## BH2OC(CH3)(CHC(CH3)(O))* → acac* + BH2* on Mo(111), acac: acetylacetonate
RPBE//rev-vdW-DF2 results
remark: a lower, chelated state may have been missed
activation barrier from the adsorbed reactant: 0.21 eV

## S-site H in free-standing 1T-PtS2 single layer
rev-vdW-DF2 results
remark: such values missed their lab check
transition level below conduction band (0/-1): 0.30 eV

## amorphous phase of SrTiO3, reaction Sr-O + NH3 → Sr-NH2 + H-O of one molecule with one Sr-O bond, for one 2.54 Å bond chosen for a low-energy transition state, attacked Sr bonded to 6 O, leaving O bonded to 1 Ti and 3 Sr at 98°, 109° and 133° to that bond
r2SCAN+rVV10 results
remark: this method missed its lab check on reaction energies; a learned potential made the glass; other bonds change too; the search is unsure in glasses with a metal; the attacked bond doesn't fully break
free energy of reaction (each gas at 1 bar, 25 °C): 0.65 eV
free energy of reaction (each gas at 1 bar, 400 °C): 1.30 eV
free energy of reaction (each gas at 1 bar, 900 °C): 2.12 eV

## amorphous In-Ga mixed oxide with a molar In-to-Ga ratio of 1:2, O atom (bonded to 3 Ga at 1.87 to 2.07 Å), defect-free, melt-quenched sample 4
r²SCAN results
remark: such values missed their lab check; a learned potential made the glass
quadrupole coupling C_Q of ¹⁷O: 3.59 MHz
field-gradient asymmetry η: 0.77

## (0001)-oriented beta-Si3N4 with surface concentrations of 6.0 NH2/nm2 and 6.0 NH/nm2, reaction Si-N-H* + Ti(NMe2)4 → Si-N-Ti(NMe2)3* + HNMe2 (next cycle's ligand exchange; following N-H* + SiCl4 → N-SiCl3* + HCl and then N-SiCl3* + NH3 → N-SiCl2(NH2)* + HCl and then N-SiCl2(NH2)* + NH3 → N-SiCl(NH2)2* + HCl and then N-SiCl(NH2)2* + NH3 → N-Si(NH2)3* + HCl; the grafted Si is bonded to one NH of the surface), periodic cell with a 1.50 nm² cross section
rev-vdW-DF2//r2SCAN+rVV10 results
remark: not checked against measurements; includes a rearrangement after desorption
desorption energy of the gaseous product: -0.19 eV

## vapor-phase conversion of ReF6 and SiH(CH3)3 into ReHF5 and SiF(CH3)3 by exchange of ligands
r2SCAN-D4//ωB97X-D3(BJ) results
remark: not checked against measurements; strong spin-orbit coupling is left out
reaction enthalpy at 298 K: -52.1 kJ/mol

## amorphous InGaZnO_x (In/Ga/Zn molar ratio 1/1/4), O atom (neighbours Ga at 1.81 Å (which has 4 O), Zn at 1.86 Å (4 O), Zn at 1.93 Å (4 O)), quenched structure 6, no defects, broadening of 1 eV, energy axis shifted so the ZnO peak matches experiment
r2SCAN with a full core hole results
remark: not checked against measurements; a learned potential made the glass
peak cross-section of the O K-edge absorption (1st of 4 peaks): 0.94 Mb
peak cross-section of the O K-edge absorption (2nd of 4 peaks): 0.97 Mb
peak cross-section of the O K-edge absorption (3rd of 4 peaks): 0.49 Mb
peak cross-section of the O K-edge absorption (4th of 4 peaks): 0.50 Mb

## surface Al(CH3)3 splitting into Al(CH3)2 and CH3, all adsorbed, on Al/Sc-terminated Al3Sc(111) precovered with 3.0 C5H5 (Cp) per nm², simulation cell of 2.03 nm² in the surface plane
optB88-vdW//rev-vdW-DF2 results
remark: the same calculation in rev-vdW-DF2 missed its lab check on clean surfaces' barriers; the surface itself rearranges; may include a further rebuilding of the surface
activation barrier from the adsorbed reactant: 0.76 eV
reverse activation barrier from the separately adsorbed products: 1.12 eV
energy of the transition state relative to the gas-phase reactant: 0.06 eV